{"formula": "AuBiO₂", "sg": "No. 71", "xc": "r2SCAN", "ΔE_f [eV per atom]": -0.78}
{"formula": "AgMg11Ni12O24", "sg": "Cm", "xc": "r2SCAN+U", "ΔE_f [eV per atom]": -2.00}
{"formula": "CsTa₈Te₁₂", "sg": "No. 2", "xc": "r2SCAN+rVV10", "ΔE_f [eV per atom]": -0.46}
{"formula": "Li2ZrI6", "sg": "P42/mnm", "xc": "HSEsol", "ΔE_f [eV per atom]": -1.16}
{"formula": "Sc₄SiTe₄", "sg": "No. 87", "xc": "r2SCAN", "ΔE_f [eV per atom]": -1.15}
{"formula": "CoSi4", "sg": "P3121", "xc": "r2SCAN", "ΔE_f [eV per atom]": -0.07}
{"formula": "Cs3SbO3(O2)", "sg": "P212121", "case": "no spin", "xc": "r2SCAN", "ΔE_f [eV per atom]": -1.44}
{"formula": "Cu₁₆Mg₈RuS₈Se₂₄Si₇", "sg": "No. 8", "xc": "r2SCANh", "ΔE_f [eV per atom]": -0.71}